First-principles data

* the reaction HCOOH* → CHOH* + O* on Ru(10-15) precovered with 2.4 Me-amd per nm², 1.69 nm² cell, Me-amd: N,N'-dimethylacetamidinate: RPBE//rev-vdW-DF2 (remark: the reactant is unbound in this method, so this means little) activation barrier from the adsorbed reactant 1.38 eV
* reaction Ni(EtCp)* → Ni* + (EtCp)* on Al-terminated NiAl(100): rev-vdW-DF2 (remark: this method missed its lab check) activation barrier from the adsorbed reactant 1.34 eV
* CO2(a) → CO(a) + O(a) on the Rh(211) surface with a preadsorbed oxygen density of 7.5 atoms/nm², surface cell area 1.07 nm²: r2SCAN+rVV10//rev-vdW-DF2 (remark: the same calculation in rev-vdW-DF2 missed its lab check on clean surfaces' barriers; the barrier may be too high, as the path starts above the reactants' lowest state; the layer rearranges into a higher form than its reference, and a lower one may exist; the slab's lower magnetic state isn't used) activation barrier from the adsorbed reactant 1.02 eV, reverse activation barrier from the separately adsorbed products 0.60 eV, energy of the transition state relative to the gas-phase reactant 0.62 eV
* reaction Ir(EtCp)(CO)2* → Ir(CO)2* + (EtCp)* on Ir(111) precovered with 1.9 (EtCp) per nm², surface cell area 1.61 nm²: r2SCAN+rVV10//rev-vdW-DF2 (remark: the same calculation in rev-vdW-DF2 missed its lab check on clean surfaces' barriers; an adsorbate's ring lies on the surface, and has nearly left its metal; the barrier may be too high, as the path starts above the reactants' lowest state) activation barrier from the adsorbed reactant 0.77 eV